Compound & Case & Theory & Remark & Result \\
\hline
clean NiAl(110) & tetrakis(dimethylamido)hafnium adsorbed on a full inhibitor layer of butanethiol (bound by BuSH → C4H9S* + ½ H2; 6.5 per nm²), 0.92 nm² supercell & r2SCAN+rVV10 & crowded by its periodic images & shortest distance from the molecule's H to an inhibitor's H 2.12 Å; height of the precursor's Hf above the undisturbed layer's top heavy atom 4.0 Å; net Bader charge of the adsorbed molecule 0.01 e \\
clean copper (111) surface & (cyclopentadienyl)tris(dimethylamido)hafnium adsorbed on a full inhibitor layer of butanoic acid (bound by nPrCOOH → C4H7O2* + ½ H2; 6.1 per nm²), 1.48 nm² supercell & r2SCAN+rVV10 & - & shortest distance from the molecule's H to an inhibitor's H 2.21 Å; height of the precursor's Hf above the undisturbed layer's top heavy atom 3.9 Å; net Bader charge of the adsorbed molecule 0.01 e \\
non-crystalline SiO2 with 4.1 surface OH groups per square nanometer & (cyclopentadienyl)tris(dimethylamido)hafnium adsorbed on a full inhibitor layer of (dimethylamino)dimethyl(octyl)silane (bound by SiMe2(nOct)(NMe2) + H* → SiC10H23* + C2H7N; 2.8 per nm²), 1.45 nm² supercell & r2SCAN+rVV10 & one patch of a glass that a learned potential made; the slab has a lower form & shortest distance from the molecule's H to an inhibitor's H 2.20 Å; height of the precursor's Hf above the undisturbed layer's top heavy atom -1.1 Å; net Bader charge of the adsorbed molecule 0.03 e \\
clean TiN(100) & tris(methylcyclopentadienyl)yttrium adsorbed on a full inhibitor layer of butanethiol (bound by BuSH → C4H9S* + ½ H2; 5.6 per nm²), less one molecule per cell,, 1.78 nm² supercell & r2SCAN+rVV10 & its electronic state is in doubt; the reference layer relaxed to a lower form & shortest distance from the molecule's H to an inhibitor's H 2.24 Å; height of the precursor's Y above the undisturbed layer's top heavy atom 3.8 Å; net Bader charge of the adsorbed molecule 0.01 e \\
clean ruthenium (0001) surface & (cyclopentadienyl)tris(dimethylamido)hafnium adsorbed on a full inhibitor layer of butyltrihydroxysilane (bound by Si(nBu)(OH)3 → SiC4H11O3* + ½ H2; 5.1 per nm²), less one molecule per cell,, 1.57 nm² supercell & r2SCAN+rVV10 & the reference layer relaxed to a lower form & shortest distance from the molecule's H to an inhibitor's H 2.12 Å; height of the precursor's Hf above the undisturbed layer's top heavy atom 2.5 Å; net Bader charge of the adsorbed molecule 0.01 e \\
amorphous MoO3 with 4.1 OH per nm² (a model of molybdenum's native oxide) & tetrakis(dimethylamido)hafnium adsorbed on a full inhibitor layer of 3-hexyne (bound by hexyne + H* → C6H11*; 2.7 per nm²), 1.46 nm² cell & r2SCAN+rVV10 & one patch of a glass that a learned potential made & shortest distance from the molecule's H to an inhibitor's H 2.28 Å; height of the precursor's Hf above the undisturbed layer's top heavy atom 1.4 Å; net Bader charge of the adsorbed molecule 0.02 e \\
Co native oxide surface model: wurtzite CoO(0001), 5.7 OH/nm², all bridging & tricarbonyl(trimethylenemethane)ruthenium adsorbed on a full inhibitor layer of butanethiol (bound by BuSH + OH* → C4H9S* + H2O; 5.7 per nm²), less one molecule per cell,, 1.40 nm² supercell & r2SCAN+rVV10 & - & shortest distance from the molecule's H to an inhibitor's H 2.25 Å; height of the precursor's Ru above the undisturbed layer's top heavy atom 2.2 Å; net Bader charge of the adsorbed molecule -0.01 e \\
clean rhodium (111) surface & bis(ethylcyclopentadienyl)ruthenium adsorbed on a full inhibitor layer of butanethiol (bound by BuSH → C4H9S* + ½ H2; 7.0 per nm²), less one molecule per cell,, 0.99 nm² supercell & r2SCAN+rVV10 & r2SCAN+rVV10's magnetism here may be an artefact; the reference layer relaxed to a lower form & shortest distance from the molecule's H to an inhibitor's H 2.20 Å; height of the precursor's Ru above the undisturbed layer's top heavy atom 3.1 Å; net Bader charge of the adsorbed molecule 0.02 e \\
clean tungsten (110) surface & dimethylbis(methylcyclopentadienyl)hafnium adsorbed on a full inhibitor layer of bis(dimethylamino)dimethylsilane (bound by SiMe2(NMe2)2 → SiC4H12N* + C2H6N*; 1.3 per nm²), 1.48 nm² supercell & r2SCAN+rVV10 & - & shortest distance from the molecule's H to an inhibitor's H 2.16 Å; height of the precursor's Hf above the undisturbed layer's top heavy atom 3.4 Å; net Bader charge of the adsorbed molecule -0.02 e \\
hydroxylated rutile SnO2(110), with 4.7 terminal OH and 4.7 bridging OH per nm² & tricarbonyl(trimethylenemethane)ruthenium adsorbed on a full inhibitor layer of (dimethylamino)trimethylsilane (bound by SiMe3(NMe2) + H* → SiC3H9* + C2H7N; 2.3 per nm²), 1.29 nm² cell & r2SCAN+rVV10 & sensitive to the slab's thickness & shortest distance from the molecule's H to an inhibitor's H 2.28 Å; height of the precursor's Ru above the undisturbed layer's top heavy atom 3.6 Å; net Bader charge of the adsorbed molecule -0.01 e \\
clean platinum (111) surface & tetrakis(dimethylamido)hafnium adsorbed on a full inhibitor layer of acetic acid (bound by AcOH → C2H3O2* + ½ H2; 7.2 per nm²), 1.67 nm² supercell & r2SCAN+rVV10 & - & shortest distance from the molecule's H to an inhibitor's H 2.20 Å; height of the precursor's Hf above the undisturbed layer's top heavy atom 4.1 Å; net Bader charge of the adsorbed molecule 0.01 e \\
bare NiSi(010), in the setting Pnma, whose b is the shortest axis & bis(ethylcyclopentadienyl)ruthenium adsorbed on a full inhibitor layer of aniline (bound by aniline → C6H6N* + H*; 2.7 per nm²), 1.13 nm² cell & r2SCAN+rVV10 & the slab has a lower form & shortest distance from the molecule's H to an inhibitor's H 2.21 Å; height of the precursor's Ru above the undisturbed layer's top heavy atom 1.3 Å; net Bader charge of the adsorbed molecule -0.01 e \\
amorphous HfO2 with 6.7 OH per nm² & tetrakis(dimethylamido)hafnium adsorbed on a full inhibitor layer of (dimethylamino)dimethyl(3,3,3-trifluoropropyl)silane (bound by SiMe2(C2H4CF3)(NMe2) + H* → SiC5H10F3* + C2H7N; 1.7 per nm²), 1.19 nm² cell & r2SCAN+rVV10 & one patch of a glass that a learned potential made & shortest distance from the molecule's H to an inhibitor's H 2.17 Å; height of the precursor's Hf above the undisturbed layer's top heavy atom 1.2 Å; net Bader charge of the adsorbed molecule 0.03 e \\
amorphous Si3N4, surface groups: 4.3 NH2/nm² + 4.3 NH/nm² & bis(ethylcyclopentadienyl)ruthenium adsorbed on a full inhibitor layer of octylphosphonic acid (bound by OctPO3H2 + NH2* → PC8H18O3* + NH3; 4.3 per nm²), less one molecule per cell,, 1.16 nm² supercell & r2SCAN+rVV10 & one patch of a glass that a learned potential made; the reference layer relaxed to a lower form; the slab has a lower form & shortest distance from the molecule's H to an inhibitor's H 2.28 Å; height of the precursor's Ru above the undisturbed layer's top heavy atom 2.0 Å; net Bader charge of the adsorbed molecule 0.01 e \\